Calculated properties

Calculations on Cd3STe2 in Imm2 with HSE yield a calculated energy band gap of 1.38 eV. With PBE0, we obtain for tetradymite-type Bi2Te2Se in R-3m (-3% uniaxial strain along [1-100]) a calculated energy band gap of 1.26 eV. In the lab, unstrained Bi2Te2Se (R-3m) shows a band gap of 0.29 eV (maximum of Bi2Te3-Bi2Se3 alloy series, near this composition). Calculations on CaLa2Zn3 in P4/mmm with AM05 yield a calculated energy band gap of 0.00 eV. With HSE12s, we obtain for CaNiPdSi2 in I-4m2 a calculated energy band gap of 0.00 eV. With HISS, we obtain for La4S4TeSe in C2/m a calculated energy band gap of 3.12 eV. With WC, we obtain for CN in Pnnm a calculated energy band gap of 3.85 eV. With rSCAN, we obtain for CaAg2Si2 in I4/mmm a calculated energy band gap of 0.00 eV. With HSEsol+SOC, we obtain for YAg2Al in P6_3/mmc a calculated energy band gap of 0.00 eV. Calculations on PbMgS2 in R-3m with LDA yield a calculated energy band gap of 0.61 eV. With LAK, we obtain for Ta2WTi3 in Amm2 a calculated energy band gap of 0.00 eV. With HSE, we obtain for Ta3SnPb2Se6 in P-62m a calculated energy band gap of 0.00 eV. Calculations on MgZrTeO6 in P312 (+2% biaxial strain in the (11-20) plane) with DD-RSH-CAM yield a calculated energy band gap of 5.97 eV. Calculations on TaIr2Au in Immm with optB88-vdW yield a calculated energy band gap of 0.00 eV. Calculations on InSc2N3 in I-4m2 with r²SCAN yield a calculated energy band gap of 2.27 eV. With LDA, we obtain for Ti3Pt3GeSi2 in Imm2 a calculated energy band gap of 0.88 eV. Calculations on TiTaPtAl3 in Amm2 with vdW-DF3-opt1 yield a calculated energy band gap of 0.00 eV. Calculations on Zn5SSe3Te in Imm2 with MN15 yield a calculated energy band gap of 3.28 eV. Calculations on NaAg4Br5 in I4/mmm with DD-RSH-CAM yield a calculated energy band gap of 3.38 eV. Calculations on K2CaCdSb2 in P-4m2 (+2.4% uniaxial strain along [100]) with GGA-PBEsol yield a calculated energy band gap of 0.69 eV. With TPSSh, we obtain for InAlSb2 in P-4m2 a calculated energy band gap of 1.16 eV. Calculations on ZnH4O2Br2 in C2/m with evGW@r2SCAN yield a calculated energy band gap of 6.86 eV. With GGA-PBEsol, we obtain for Zr2CSb in P6_3/mmc a calculated energy band gap of 0.00 eV. Calculations on Hf4RuAlC2 in P-6m2 with LDA yield a calculated energy band gap of 0.00 eV. Calculations on K2SnSe3 in P-1 (-0.5% biaxial strain in the (001) plane) with GGA-PBEsol yield a calculated energy band gap of 1.61 eV. Calculations on Ge2Si in P-62m with GGA-PBEsol yield a calculated energy band gap of 0.00 eV. Calculations on Ir2MnGa in P4/mmm with HSE yield a calculated energy band gap of 0.00 eV. Calculations on In2GaAlP4 in Pmm2 with PBEsol+D3(BJ) yield a calculated energy band gap of 1.10 eV. In experiments on Al0.25Ga0.25In0.5P (alloy, F-43m), the band gap is 2.25 eV (disordered alloy, at direct-indirect crossover composition). With optB88-vdW, we obtain for Ta3Si2 in P4/mbm a calculated energy band gap of 0.00 eV. Calculations on NiIr2 in P-3m1 (on the lattice of RuIr2) with HSE yield a calculated energy band gap of 0.00 eV. With GGA-PBEsol, we obtain for Rh2Ni2Mg3In in Fmmm (+3% biaxial strain in the (100) plane, other dimensions held) a calculated energy band gap of 0.00 eV. With r²SCAN, we obtain for Fr2MoOI5 in I4mm (remark: not the ground state) a calculated energy band gap of 1.01 eV. Calculations on TaNbW6 in P4/mmm with BEEF-vdW yield a calculated energy band gap of 0.00 eV.